| Compound | Space group | Theory | Remark | Result | experiment |
|---|---|---|---|---|---|
| CsPt2Se3 | R-3m | HSE06 | - | calculated minimum direct energy gap 1.76 eV; calculated fundamental gap including spin–orbit effects 1.59 eV | - |
| KAg2AsO4 | I-42m | HSE06 | - | calculated minimum direct energy gap 2.76 eV | - |
| ordered In0.5Al0.5Se | I4/mcm | HSE06 | - | calculated minimum direct energy gap 0.43 eV; calculated fundamental gap including spin–orbit effects 0.18 eV | - |
| LaCuTeS | P21/c | HSE06 | - | calculated minimum direct energy gap 1.06 eV; calculated fundamental gap including spin–orbit effects 0.87 eV | - |
| Pb2TiO4 | Pnma | HSE06 | - | calculated minimum direct energy gap 3.97 eV; calculated fundamental gap including spin–orbit effects 3.27 eV | - |
| ordered Hg0.4Cd0.6Se0.2S0.8 | Cm | HSE06 | - | calculated minimum direct energy gap 1.14 eV; calculated fundamental gap including spin–orbit effects 1.11 eV | - |
| Sb2OS2 | P4/nmm | HSE06+D3 | - | calculated minimum direct energy gap 0.40 eV; calculated fundamental gap including spin–orbit effects 0.21 eV; mass per unit volume 5.64 g/cm^3; energy above the convex hull of competing phases 61 meV atom⁻¹ | Sb2OS2 (kermesite, P-1): density 4.6 g/cm³ |
| LaMnSbO6 | P312 | HSE06 | - | calculated minimum direct energy gap 4.48 eV; mass per unit volume 5.79 g/cm^3; energy above the convex hull of competing phases -43 meV atom⁻¹ | - |
| Sr2Ti2O5Cl2 | I4/mmm | HSE06 | - | calculated minimum direct energy gap 4.01 eV; calculated fundamental gap including spin–orbit effects 3.51 eV | - |
| Sr2BiVO6 | Cmc21 | HSE06 | - | calculated minimum direct energy gap 4.19 eV; calculated fundamental gap including spin–orbit effects 3.91 eV | - |
| ZnPo | F-43m | HSE06 | - | calculated minimum direct energy gap 0.47 eV | - |
| CdIn4Sb4Se | Cm | HSE06 | - | calculated minimum direct energy gap 0.38 eV; calculated fundamental gap including spin–orbit effects 0.17 eV | - |
| kesterite Ag2ZnSnTe4 | - | HSE06 | - | calculated minimum direct energy gap 0.86 eV | - |
| TlSmTe2 | R-3m | HSE06 | 4f levels left out | calculated minimum direct energy gap 1.82 eV | - |
| AgCd2AlSe4 | I-42m | HSE06 | - | calculated minimum direct energy gap 1.81 eV; mass per unit volume 5.22 g/cm^3; energy above the convex hull of competing phases -1 meV atom⁻¹ | - |
| Sr3Al2O6 | R32 | HSE06 | - | calculated minimum direct energy gap 5.07 eV; calculated fundamental gap including spin–orbit effects 5.07 eV | Sr3Al2O6 (Pa-3): band gap 6.3 eV |